{"formula": "clean m-ZrO2(-111)", "case": "surface O atom (bonded to 3 Zr, and to Zr of the adsorbate; 0.5 Å below the adsorbate-free surface's top heavy atom; one of 2 alike) beside reacted Zr(NMe2)4 (split into C6H18N3Zr (on O and Zr) and C2H6N (on Zr)), coverage 0.75 × 10¹⁴ cm⁻²", "xc": "r2SCAN+rVV10", "remark": "other products may be lower", "O-Zr bond length (min) [Å]": 2.22, "largest bonded O–Zr distance [Å]": 2.34, "O–Zr(ads) bond length [Å]": 2.28}